Calculated properties

crystal & case & method & remark & result \\
\hline
bare W(110) & reaction MoO2Cl2 → MoO2Cl* + Cl* at a full inhibitor layer of aniline (bound by aniline → C6H6N* + ½ H2; 2.0 per nm²), less one molecule per cell,, 1.48 nm² cell & optB88-vdW//r2SCAN+rVV10 & not checked against measurements; an unconfirmed saddle & apparent activation energy relative to the separated reactants -4.87 eV \\
hydrogenated amorphous silicon carbonitride (a-SiCN:H, 39 at.% H, Si$_{36}$N$_{22}$C$_{28}$H$_{54}$ cell) & reaction Si-CH3 + H2 → Si-H + CH4 of one molecule with one Si-CH3 bond, single typical site: bond length 1.87 Å, Si under attack with 1 H and 3 C neighbors, departing C with 3 H and 1 Si neighbors at 105°, 113° and 114° to the bond & rev-vdW-DF2 on r2SCAN+rVV10 geometries & barely checked against measurements; the glass is a bond-switching model; other bonds change too; probably about 0.2 eV too low, to judge by coupled cluster on molecules & ΔE‡ (relative to the separated gas molecule and glass) 2.70 eV; activation energy E$_a$ from the lowest-energy pre-reaction state at the bond 2.84 eV \\
bare Cu(111) surface & reaction [C6H5N]H* + Hf(NO3)4 → [C6H5N]Hf(NO3)3* + HNO3 at a full inhibitor layer of aniline (bound by aniline → C6H6N* + ½ H2; 5.4 per nm²), slab cell with a surface area of 1.48 nm² & r2SCAN+rVV10 & not checked against measurements; a lower path may exist; from a constrained structure, not a true saddle & apparent activation energy relative to the separated reactants 7.24 eV; ΔE‡ (from the adsorbed state) 7.73 eV \\
organosilicate glass (SiCOH) with one methyl group to each Si (modelled as Si22C22O33H66) & reaction Si-CH3 + NH3 → Si-NH2 + CH4 of one molecule with one Si-CH3 bond, at one 1.84 Å bond picked as typical, with the attacked Si bonded to 3 O and 1 C, and the leaving C to 3 H and 1 Si at angles of 109°, 111° and 113° to the bond & r2SCAN+rVV10 & barely checked against measurements; the glass is a bond-switching model; probably about 0.2 eV too low, to judge by coupled cluster on molecules & ΔE‡ (relative to the separated gas molecule and glass) 2.25 eV \\
methylated amorphous SiO$_2$ with 2.8 Si-CH$_3$/nm² and 1.4 OH/nm² (model of SiOCH) & reaction O-H* + Ru(EtCp)2 → O-Ru(EtCp)* + EtCpH (Ru(EtCp)2 = bis(ethylcyclopentadienyl)ruthenium) at a full inhibitor layer of bis(dimethylamino)dimethylsilane (bound by SiMe2(NMe2)2 + H* → SiC4H12N* + C2H7N; 0.7 per nm²), slab cell with a surface area of 1.45 nm² & r2SCAN+rVV10 & not checked against measurements; an unconfirmed saddle; one patch of a glass that a learned potential made; the slab may have a lower form & apparent activation energy relative to the separated reactants 1.71 eV; ΔE‡ (from the adsorbed state) 2.47 eV; shift of the transition-state energy by the inhibitor, inhibited less uninhibited surface, each at its best site 0.52 eV \\
model native oxide of Cu: Cu$_2$O(100), bridging OH coverage 5.6 per nm² & reaction O-H* + Hf(OtBu)4 → O-Hf(OtBu)3* + tBuOH (Hf(OtBu)4 = tetrakis(tert-butoxo)hafnium), slab cell with a surface area of 1.43 nm² & optB88-vdW//r2SCAN+rVV10 & r2SCAN+rVV10 missed its lab check on barriers; crowded by its periodic images & apparent activation energy relative to the separated reactants -1.10 eV \\
BPSG with an atomic ratio B:P:Si = 3:2:14 (modeled as Si$_{28}$B$_6$P$_4$O$_{75}$) & reaction P-O + HF → P-F + H-O of one molecule with one P-O bond, at one 1.57 Å bond picked for a low transition state and for a low product, with the attacked P bonded to 4 O, and the leaving O to 1 P and 1 Si at an angle of 151° to the bond & r2SCAN on r2SCAN+rVV10 geometries & barely checked against measurements; the glass is a bond-switching model; other bonds change too; probably about 0.2 eV too low, to judge by coupled cluster on molecules; the highest of 2 saddles; the H passes by way of another atom; a higher saddle may lie on the way & ΔE‡ (relative to the separated gas molecule and glass) 0.47 eV; activation energy E$_a$ from the lowest-energy pre-reaction state at the bond 1.02 eV \\
a-Ta$_2$O$_5$ with an OH site density of 4.7 sites/nm² & reaction O-H* + HfCl4 → O-HfCl3* + HCl at a full inhibitor layer of ethanol (bound by EtOH + OH* → C2H5O* + H2O; 4.7 per nm²), less one molecule per cell,, slab cell with a surface area of 1.27 nm² & optB88-vdW//r2SCAN+rVV10 & not checked against measurements; one patch of a glass that a learned potential made; the slab has a lower form & apparent activation energy relative to the separated reactants -1.01 eV; ΔE‡ (from the adsorbed state) 0.27 eV; shift of the transition-state energy by the inhibitor, inhibited less uninhibited surface, each at its best site 0.33 eV; energy of the adsorbed products relative to the separated reactants -1.47 eV; reaction energy from the separated reactants to the separated products -1.42 eV \\
bare Ru(0001) surface & reaction RuO4 → RuO3* + O* at a full inhibitor layer of butanal (bound by butanal → C4H7O* + ½ H2; 3.8 per nm²), less one molecule per cell,, slab cell with a surface area of 1.57 nm² & r2SCAN+rVV10 & not checked against measurements; from a constrained structure, not a true saddle; the inhibitors move aside, over an unknown barrier & apparent activation energy relative to the separated reactants -4.37 eV; shift of the transition-state energy by the inhibitor, inhibited less uninhibited surface, each at its best site 0.89 eV \\
Si$_{40}$C$_{44}$H$_{60}$ model of a-SiC:H at 42 at% H & reaction Si-C + H2 → Si-H + H-C of one molecule with one Si-C bond, lowest among the bonds of this kind examined & PBE0-D3(BJ) on r2SCAN+rVV10 geometries & barely checked against measurements; the glass is a bond-switching model; probably about 0.2 eV too low, to judge by coupled cluster on molecules & ΔE‡ (relative to the separated gas molecule and glass) 1.79 eV \\
amorphous Al2O3 with 7.2 OH per nm² & reaction Mo(cht)(CO)3 → Mo(cht)(CO)2* + CO (Mo(cht)(CO)3 = tricarbonyl(cycloheptatriene)molybdenum) at a full inhibitor layer of bis(dimethylamino)dimethylsilane (bound by SiMe2(NMe2)2 + H* → SiC4H12N* + C2H7N; 1.8 per nm²), 1.11 nm² cell & r2SCAN+rVV10 & not checked against measurements; from a constrained structure, not a true saddle; one patch of a glass that a learned potential made; the constraint may raise the top; the slab has a lower form & apparent activation energy relative to the separated reactants 1.68 eV; ΔE‡ (from the adsorbed state) 2.36 eV; shift of the transition-state energy by the inhibitor, inhibited less uninhibited surface, each at its best site 1.49 eV \\
non-crystalline LaAlO$_3$ & reaction La-O + H2O → La-OH + H-O of one molecule with one La-O bond, at one typical 2.5 Å bond of the attacked LaO8 unit, leaving-group O attached to 1 Al and 3 La, its other bonds at 92°, 98° and 104° to this one & PBE0-D3(BJ) on r2SCAN+rVV10 geometries & barely checked against measurements; a learned potential made the glass; other bonds change too; probably about 0.2 eV too low, to judge by coupled cluster on molecules; the search is unsure in glasses with a metal; the attacked bond doesn't fully break; a higher saddle may lie on the way & ΔE‡ (relative to the separated gas molecule and glass) 0.41 eV \\